| Crystal | Space group | System | Method | Remark | Result |
|---|---|---|---|---|---|
| Zr<sub>3</sub>GeO<sub>8</sub> | I-42m, tetragonal | Nb-on-Zr substitution (4-fold site), 1 in 6 | PBEsol | - | total magnetic moment per cell 1 μB; largest on-site spin moment 0.689 μB |
| CrLiO<sub>2</sub> | C2/m, monoclinic | neutral O vacancy, 32-atom cell | PBE | - | total magnetic moment per cell 0.001 μB; largest on-site spin moment 2.827 μB |
| calcite-type FeBO<sub>3</sub> | - | Mg-on-Fe substitution, 1 in 8 | LDA | - | total magnetic moment per cell 4 μB; largest on-site spin moment 4.017 μB |
| In<sub>4</sub>TeSe<sub>2</sub>S | P3m1, trigonal | Bi-on-S substitution, 1 in 4 | HSE06 | doubtful | total magnetic moment per cell 0.500 μB; largest on-site spin moment 0.086 μB |
| Nb<sub>2</sub>LiNaO<sub>6</sub> | R3, rhombohedral | F-on-O substitution (site 2 of 2), 8.33% F | PBEsol | - | total magnetic moment per cell 1.001 μB; largest on-site spin moment 0.359 μB |
| Hf2TiVO8 | Pm | In substituting for Hf (site 1 of 2), 1 in 4 | PBE | - | total magnetic moment per cell 0.999 μB; largest on-site spin moment 0.710 μB |
| Cd<sub>2</sub>MgSe<sub>3</sub> | P3m1, trigonal | P-on-Se substitution (next to 4 Cd), 1 in 12 | PBE | doubtful: the moment doesn't fit the electron count, so bands are partly filled on this k-mesh | total magnetic moment per cell 0.554 μB; largest on-site spin moment 0.114 μB |
| ZnCdS<sub>2</sub> | P3m1, trigonal | neutral Cd vacancy, 36-atom cell | PBE | doubtful: the moment doesn't fit the electron count, so bands are partly filled on this k-mesh | total magnetic moment per cell 1.253 μB; largest on-site spin moment 0.139 μB |
| Ge<sub>3</sub>SiO<sub>8</sub> | Cmmm, orthorhombic | In-on-Ge substitution (site 2 of 2), 1 in 6 | PBEsol+D3(BJ) | doubtful | total magnetic moment per cell 0.000 μB; largest on-site spin moment 0.000 μB |
| BeGeP2 | I-42d | B substituting for Be, 1 in 8 | LDA | doubtful | total magnetic moment per cell 0.109 μB; largest on-site spin moment 0.011 μB |
| Cd<sub>2</sub>SSe | R3m, rhombohedral | P-on-Se substitution (site 2 of 2), 12.5% P | HSE06 | doubtful: a missing or small moment may come from starting with too little spin, or none | total magnetic moment per cell 0.000 μB; largest on-site spin moment 0.000 μB |
| Ga<sub>3</sub>InTe<sub>2</sub>Se<sub>2</sub> | P3m1, trigonal | neutral antisite Ga on the Se sublattice (site 2 of 2), 32-atom cell | PBE+D3(BJ) | doubtful: the moment doesn't fit the electron count, so bands are partly filled on this k-mesh | total magnetic moment per cell 0.556 μB; largest on-site spin moment 0.071 μB |
| Na3Cl2I | P-3m1 | Te substituting for I, under +2.4% of biaxial strain in the (0001) plane (on the ordered crystal's own axes), 1 in 4 | HSEsol | doubtful | total magnetic moment per cell 1 μB |
| LiInO2 | I41/amd | Mn substituting for Li, 1 in 8 | mBJ | doubtful: the moment doesn't fit the electron count, so bands are partly filled on this k-mesh | total magnetic moment per cell 5.026 μB; largest on-site spin moment 4.512 μB |
| SnSiO4 | Cmmm | Bi substituting for Sn, 1 in 4 | r2SCAN | doubtful | total magnetic moment per cell 0.499 μB; largest on-site spin moment 0.108 μB |
| Al2CS | Cm | neutral Al vacancy (3-fold site), under -1.6% of biaxial strain in the (11-20) plane (on the ordered crystal's own axes), 32-atom cell | PBE+D3(BJ) | doubtful: the moment doesn't fit the electron count, so bands are partly filled on this k-mesh | total magnetic moment per cell 1.327 μB; largest on-site spin moment 0.506 μB |
| Mg<sub>2</sub>GeSiN<sub>4</sub> | Pc, monoclinic | Ga-on-Si substitution, 1 in 4 | PBE | - | total magnetic moment per cell 0.999 μB; largest on-site spin moment 0.133 μB |
| ZnF<sub>2</sub> | Pbcn, orthorhombic | neutral Zn vacancy, 24-atom cell | PBEsol | - | total magnetic moment per cell 2 μB; largest on-site spin moment 0.136 μB |
| MgCdZn2O4 | R3m | P substituting for O (next to 3 Cd and 1 Zn), 6.25% P | PBEsol | doubtful | total magnetic moment per cell 0.342 μB; largest on-site spin moment 0.092 μB |
| Ge<sub>3</sub>TiO<sub>8</sub> | C2/m, monoclinic | Bi-on-Ge substitution (site 1 of 2), 11.1% Bi | PBEsol | doubtful | total magnetic moment per cell 0.333 μB; largest on-site spin moment 0.071 μB |
| Ga<sub>3</sub>In<sub>2</sub>P<sub>5</sub> | R3m, rhombohedral | Hg-on-In substitution (site 2 of 2), 25% Hg | PBE+D3(BJ) | doubtful | total magnetic moment per cell 0.000 μB; largest on-site spin moment 0.000 μB |
| ScGe<sub>2</sub>SbTe<sub>5</sub> | P3m1, trigonal | neutral Sb vacancy, 36-atom cell | r2SCAN+rVV10 | doubtful | total magnetic moment per cell 0.975 μB |
| Cr<sub>2</sub>CdS<sub>4</sub> | I4<sub>1</sub>/amd, tetragonal | Ga-on-Cd substitution, 1 in 4 | LDA | doubtful: the moment doesn't fit the electron count, so bands are partly filled on this k-mesh | total magnetic moment per cell 24.22 μB; largest on-site spin moment 3.272 μB |
| ZnSrNF | P4/nmm, tetragonal | La-on-Sr substitution, 25% La | PBE | doubtful | total magnetic moment per cell 0.200 μB; largest on-site spin moment 0.107 μB |